| formula | symmetry | theory | specific heat at constant volume at 298 K [J/g·K] |
|---|---|---|---|
| C$_{4}$H$_{13}$NO$_{6}$P$_{2}$Zn | P$\bar{1}$, no. 2 | r²SCAN+rVV10 | 0.928 |
| Ca2AlTiSi2O9F | P1 | DFT-r2SCAN | 0.729 |
| YMoN$_{3}$ | P2$_{1}$/m, no. 11 | DFT-r2SCAN | 0.402 |
| Cr2VMoO6 | R3 | r²SCAN+U | 0.529 |